First-principles data

When Sc3GeN2 (P2_1/m, no. 11) (spin polarisation off) is calculated with DFT-r2SCAN, the formation energy per atom is -1.53 eV per atom.
We ran rev-vdW-DF2 on Bi3AsTe6 (R3m, no. 160) and found that its formation energy per atom is -0.15 eV per atom.
We ran DFT-r2SCAN on Hf6PtC4 (hafnium platinum carbide) (Cmcm, no. 63) and found that its formation energy per atom is -1.06 eV per atom.
When Pr2Zn3Ge6 (praseodymium zinc germanide) (Cmcm, no. 63) is calculated with r2SCAN+rVV10, the formation energy per atom is -0.47 eV per atom.
When VOF2 (Cc) is calculated with r2SCAN+U, the formation energy per atom is -2.88 eV per atom.
We ran r2SCAN+rVV10 on Ba2InO4 (barium indium oxide) (I4/mmm, no. 139) and found that its formation energy per atom is -2.35 eV per atom.
We ran DFT-HSE06 on TbScO3 (terbium scandium oxide) (Pnma, no. 62) and found that its formation energy per atom is -3.70 eV per atom.
When Cu2ZnSiTeSe3 (P1, no. 1) is calculated with DFT-HSE06, the formation energy per atom is -0.48 eV per atom.
We ran DFT-r2SCAN on TeO3 (R-3c, no. 167) and found that its formation energy per atom is -0.93 eV per atom. Experimentally, it has a formation enthalpy of -348 kJ/mol (298 K).
We ran DFT-r2SCAN on CsNdZnTe3 (cesium neodymium zinc telluride) (Cmcm, no. 63) and found that its formation energy per atom is -1.33 eV per atom.
When Au2InTe3 (Cc) is calculated with r2SCAN+rVV10, the formation energy per atom is -0.15 eV per atom.
We ran DFT-r2SCAN on intermetallic HfRh2 (Pnma, no. 62) and found that its formation energy per atom is -0.87 eV per atom.